Task: estimate the revPBE result for a (11-20)-oriented Al2NP surface [R3m, rhombohedral] (7.0 Å film).
Answer: ionization energy 5.2 eV

Q: What does PBEsol+D3(BJ) give for a (11-20)-oriented CuPt-ordered InGaP2 surface (4.0 Å film)?
A: The ionization energy is 5.5 eV.

Task: estimate the DFT (LDA) result for a (100)-oriented surface of sodium zinc antimonide (NaZnSb) [P4/nmm, tetragonal] (8.8 Å film).
Answer: ionization energy 3.4 eV

Q: What does DFT-r2SCAN give for a (100) surface slab of yttria (Y2O3) (about 11 Å thick)?
A: The ionization energy is 5.4 eV.

Q: What does DFT-PBE give for a (100)-oriented Mg6SiSnGe surface [Imm2, orthorhombic] (4.6 Å film)?
A: The ionization energy is 3.8 eV.

Q: What does SCAN give for a (111)-oriented cubic magnesium germanide surface (7.3 Å film)?
A: The ionization energy is 3.4 eV.

Q: What does DFT-PBEsol give for a (010)-oriented surface of germanium diselenide (GeSe2) [Fdd2, orthorhombic] (21.6 Å film)?
A: The ionization energy is 5.9 eV.

Q: What does RPBE give for a 2D form of Mo4S6TeSe (remark: doubtful)?
A: The ionization energy is 5.9 eV.